First-principles data

With EAM (force field), we obtain for Ta3W2Co [Cmmm] a shear modulus (Hill average) of 80.76 GPa, a Young's modulus (Hill average) of 213.3 GPa, a Poisson's ratio (Hill average) of 0.320, a longitudinal speed of sound in a polycrystal of 4.287 km/s, a transverse speed of sound in a polycrystal of 2.204 km/s and an elastic Debye temperature of 290.8 K.
Calculations on Au2In4Sb [I4mm] with OFR2 (remark: doubtful: it includes the strain energy of another functional's geometry) yield an energy of formation of -0.02 eV per atom.